DFT results

When AlScN2 (P3m1) (at 5 GPa) is calculated with DFT (PBEsol), the second-order elastic constant C33 is 160.7 GPa, the second-order elastic constant C44 is 79.11 GPa, the Poisson's ratio (Hill) is 0.355, the longitudinal wave velocity of the polycrystalline aggregate is 8.420 km/s, the transverse wave speed c_T in a polycrystalline solid is 3.987 km/s and the θ_D from the mean sound velocity is 585.1 K.